DFT results

Crystal, Theory, Ideal work of separation [J m-2], Shortest nearest-neighbor distance across the interface [angstrom], Interfacial dipole shift [eV]
"NaCl (100) [Fm-3m] on Ge (110) [Fd-3m], fit 2", r2SCAN+rVV10, 0.226, 3.04, -0.342
NaCl (100) [Fm-3m] on RbAgO (110) [I4/mmm], r2SCAN+rVV10, 0.252, 2.36, 0.497